[LDA on r2SCAN+rVV10 geometries] substrate-free ZrO2 film with a thickness of 6 cation layers, cut parallel to the (001) plane of the polar Pca21 crystal, polar axis ∥ c, 2 (O → NH)/27 Å² on each face, +/− faces defined by as-cut P (remark: not checked against measurements; the film left that phase as it relaxed, and what it became depends on the search; sensitive to the arrangement of H): E_vac at the face with positive polarisation charge referenced to E_vac at the face with negative polarisation charge = 0.00 eV
[PBEsol on r2SCAN+rVV10 geometries] substrate-free HfO2 film with a thickness of 5 cation layers, cut parallel to the (111) plane of the polar Pca21 crystal, polar axis [001], H2O-covered surfaces (3 H2O/45 Å² each) (remark: not checked against measurements; sensitive to the arrangement of H): E_vac at the face with positive polarisation charge referenced to E_vac at the face with negative polarisation charge = -1.92 eV
[r2SCAN on r2SCAN+rVV10 geometries] substrate-free Hf0.5Zr0.5O2 film with a thickness of 8 cation layers, cut parallel to the (011) plane of the polar Pca21 crystal, polar direction c, Hf/Zr/Hf/Zr plane sequence, per 37 Å² cell the positive face gains 1 F⁻ and the negative face an equal number of H⁺ (remark: not checked against measurements; sensitive to the arrangement of H): E_vac at the face with positive polarisation charge referenced to E_vac at the face with negative polarisation charge = 2.49 eV